Simulation summary

Crystal	Case	Method	Remark	Result
TiN(001)/a-HfO₂/TiN(001) MIM structure with 5.2 added oxygen atoms per nm²	Hf atom (bonded to 7 O at 2.07 to 2.24 Å and 1 N at 2.73 Å; bonded to the added O; 2.6 Å into the amorphous HfO2 from the electrode's outer plane) at interstitial O (1.8 Å into the amorphous HfO2 from the electrode's outer plane) in a stack	LAK ΔSCF on r2SCAN geometries	atoms' shifts narrowly missed their lab check; one small model of the interface; the stack has a lower, rebuilt form; includes a wider rearrangement of the stack; atoms move off their sites; the frozen core made Hf's shifts 21% too large in test molecules	core-level Hf 4f binding-energy shift (relative to the same atom without the defect) -0.16 eV
Ge–H bond cleavage by F⁻ in the germanium cluster model GeH(GeH₃)₂–H in aqueous solution	6 additional explicit water molecules, 1 M etchant, direct pathway without adduct formation	B3LYP-D4/C-PCM	this method missed its lab check; ωB97M-V's barriers for Ge and SiGe are far above those from measured etch rates	Gibbs energy rise at 25 °C (between the two points that set ωB97M-V's barrier) 161.6 kJ/mol
transition state in the aqueous oxidation of the Ge-Ge bond of Ge(SiH3)2(OH)-GeH3 (a cluster model of SiGe) by H2O2	3 further explicit waters, etchant at 1 mol/L, one-step oxidation; at this point: 2 Ge-O bonds form, Ge-Ge breaks, O-O breaks and 2 H transfers	B3LYP-D4/C-PCM	-	Ge-Ge distance (bond to the leaving group) 2.639 Å; magnitude of the imaginary frequency 542 cm-1; Ge-O distance (forming bond) 2.320 Å; angle between the forming bond and the bond to the leaving group 57 degrees
two-atom system of uncharged Cr and Mo in free space	energies in the center-of-mass system, collision at zero impact parameter, lowest state found	scalar-relativistic r2SCAN	not checked against measurements	distance of closest approach (at 1 eV) 1.570 Å; distance of closest approach (at 3 eV) 1.491 Å; distance of closest approach (at 10 eV) 1.359 Å; distance of closest approach (at 30 eV) 1.200 Å; distance of closest approach (at 100 eV) 0.990 Å; distance of closest approach (at 300 eV) 0.794 Å
bare Au(111)	ordered monolayer of the thiol C7H8S (R-SH → RS* + ½ H2, R = benzyl), 3.92 molecules per nm², 2 per cell	BEEF-vdW on rev-vdW-DF2 geometries	not checked against measurements; without the metal adatoms that real thiolates bind; without the herringbone reconstruction	reaction energy per molecule (from the uncoated surface and the gas, negative if favourable) -0.35 eV
O transfer from adsorbed cyclo[CH(O)CH₂CH₂CHCHCH] to the Ru(101̄5) surface to form adsorbed chd	chd: 1,3-cyclohexadiene	rev-vdW-DF2	not checked against measurements	reaction energy (each species adsorbed separately) -1.32 eV
Cl⁻ formation from gaseous NCl₃ by electron-induced ion-pair dissociation, leaving NCl₂⁺	-	PBE0-D3(BJ)//ωB97X-D3(BJ)	not checked against measurements	thermochemical threshold energy at 0 K 7.94 eV
SiO₂ (amorphous, dried, strained and exposed Si, free OH: 1.4/nm²)	surface O atom (bonded to Si, and to C of the adsorbate; 0.1 Å above the adsorbate-free surface's top heavy atom) beside reacted CO2 (inserted into a surface Si-O bond), adsorption density 0.69 nm⁻²	r2SCAN+rVV10	one small patch, and a learned potential made the glass; the surface is metastable, as it has a lower form; other products may be lower	bond length O-Si 1.65 Å; bond length O-C (to the adsorbate) 1.35 Å
bare Mo(110) slab	N atom (bonded to 2 C and Zr) of intact adsorbed Zr(NMe2)4, adsorption density 0.89 nm⁻²	RPBE ΔSCF on r2SCAN+rVV10 geometries	its lab check passed, but had no case like this; the hole is probably overscreened in this small cell; a charge-transfer final state, so the main line may lie higher	core-level N 1s binding energy (from the Fermi level, calibrated to one measured line) 398.18 eV
C replacing Si at the Σ5 (310) symmetric tilt boundary about [001] in fluorite-structured CoSi₂	one segregated atom for every 0.89 nm² of boundary	GGA-PBEsol	not checked against measurements	segregation energy from a substitutional site in bulk CoSi2 (negative if bound) (most stable site) -1.83 eV
two-atom system of uncharged Ag and I in free space	lowest state identified, negative values mean the iodine end is negative	scalar-relativistic r2SCAN	-	dipole moment (0.8 Å apart) 1.06 D; dipole moment (0.9 Å apart) 0.15 D; dipole moment (1 Å apart) 1.46 D; dipole moment (1.1 Å apart) 0.72 D; dipole moment (1.2 Å apart) -0.29 D; dipole moment (1.3 Å apart) -1.15 D
a-Al₂O₃ (7.2 OH/nm²)	reaction [C2H3O2]* + MoO2Cl2 → Cl* + [C2H3O2]MoO2Cl* at a full inhibitor layer of acetic acid (bound by AcOH + OH* → C2H3O2* + H2O; 5.4 per nm²), less one molecule per cell,, in-plane cell area 1.11 nm²	r2SCAN+rVV10	not checked against measurements; one patch of a glass that a learned potential made; the reference layer relaxed to a lower form; the slab has a lower form	transition-state energy (relative to the separated reactants) 0.31 eV; activation barrier (from the adsorbed state) 1.48 eV; reaction energy (from the separated reactants to the adsorbed products) -0.16 eV
solid Ir(acac)3	molecular crystal, space group P21/c, 4 formula units per primitive cell, hypothetical packing copied from the Cr analogue	rev-vdW-DF2	this method missed its lab check on differences between like compounds; this functional's sublimation energies depend on the pseudopotentials	static sublimation energy (no vibrations) 147.9 kJ/mol; sublimation enthalpy at 298 K 140.9 kJ/mol; energy to separate the crystal into unrelaxed molecules 155.1 kJ/mol; energy change of a free molecule on relaxing from its shape in the crystal -7.3 kJ/mol
two-atom system of uncharged Ti and Ba in free space	lowest-lying state found, measured from the free-atom dissociation limit	scalar-relativistic CCSD(T)	not checked against measurements	interaction energy (0.9 Å apart) 270.0 eV; interaction energy (1 Å apart) 179.3 eV; interaction energy (1.1 Å apart) 118.3 eV; interaction energy (1.2 Å apart) 80.04 eV; interaction energy (1.8 Å apart) 7.853 eV; interaction energy (2 Å apart) 3.314 eV
a free-standing (011) film of 8 cation layers cut from polar orthorhombic (Pca21) Hf0.5Zr0.5O2	polar axis c, Hf and Zr in alternate planes, with 1 × (O replaced by 2 F) on each face per 37 Å² cell, faces named by its polarization as cut	r2SCAN+rVV10	not checked against measurements; the film left that phase as it relaxed, and what it became depends on the search	effective coordination number in cation layer 7 (counted from the polarization's positive face) 6.9; effective coordination number in cation layer 8 (counted from the polarization's positive face) 5.7
Ta(NH₂)I₄* → Ta(NH₂)I₃* + I* on the N-terminated ε-TaN(101̄1) surface	-	optB88-vdW//rev-vdW-DF2	this method puts whole depositions too far uphill	reaction energy (each species adsorbed separately) -1.27 eV